DFT results

Calculations on SrPb2Cl6 (Pnma) with HSE06 yield a calculated Eg (direct) of 5.11 eV and a calculated Eg^SOC of 4.34 eV.